{"compound": "wurtzite GaN", "space_group": "P63mc", "system": "Mn on Ga's site next to a vacancy of Ga, charge -3, spin 2, about Cs symmetry, nucleus: Mn with 4 N at 1.83 to 2.07 Å, part of the defect and with the most spin", "method": "HSE06", "remark": "transition-metal guests' couplings missed their lab check; may be spin-contaminated; the orbital term is left out, and may be large", "⁵⁵Mn A-tensor principal component (smallest in magnitude) [MHz]": -85.2, "⁵⁵Mn A-tensor principal component (middle by magnitude) [MHz]": -85.8, "strongest principal component of the manganese-55 hyperfine interaction [MHz]": -143, "⁵⁵Mn A_iso (core-polarisation contribution) [MHz]": -245}